DFT results

* MgZrAu4 (Cmmm): r²SCAN abs. cross section per particle volume (small sphere in water, 400–700 nm) 12 μm²/μm³, abs. cross section per particle volume (small sphere in water, 700–1350 nm) 7.6 μm²/μm³
* BaNiScSe₃ (No. 2): r²SCAN+rVV10 calculated band gap Eg 0.53 eV
* Na₄Cu₃FeO₈ (No. 166): r²SCAN+U formation energy relative to the convex hull 38 meV/atom, crystal density 4.75 g cm⁻³
* Zr₆AgBi (No. 69): r²SCAN colour parameter L* 77, a* 2, color parameter b* -1, chroma (C*ab) 3
* La3AgO (Cmcm): r²SCAN+rVV10 dNN(La–O) 2.57 Å, dNN(La–Ag) 3.19 Å
* Te₄O₉ (No. 148): r²SCAN+rVV10 m* of holes parallel to the (001) plane 2.2 m_0, effective hole mass along the crystallographic c axis 3.0 m_0
* Rb₂YAcO₄ (No. 10): r²SCAN shifted to the HSE06 gap refractive index along c* at a wavelength of 589 nm 1.82, refractive index along the b axis at 589 nm 1.88, refractive index for 589 nm light polarised parallel to the a-axis 1.89
* Ti₄AlGe₆Si (No. 119): r²SCAN DOS at EF 0.22 per eV per atom